Si(100)-2×1:Cl, with a single Cl on every dimer atom, reaction Ru(tmm)(CO)3 → Ru(tmm)(CO)2* + CO (Ru(tmm)(CO)3 = tricarbonyl(trimethylenemethane)ruthenium), 1.18 nm² cell by r2SCAN+rVV10 (remark: this method missed its lab check on barriers) => activation barrier (from the adsorbed state) 1.88 eV, transition-state energy (relative to the separated reactants) 1.51 eV
clean c-TaN(100), distorted, reaction Mo(cht)(CO)3 → MoC10H8O3* (in which its C bonds to the surface's N; Mo(cht)(CO)3 = tricarbonyl(cycloheptatriene)molybdenum), 1.54 nm² cell by RPBE//r2SCAN+rVV10 (remark: r2SCAN+rVV10 missed its lab check on barriers; a structure isn't fully relaxed; its electronic state is in doubt; the adsorbed molecule has a nearly broken bond; the ideal slab's distortion is peculiar to this cell) => activation barrier (from the adsorbed state) 1.60 eV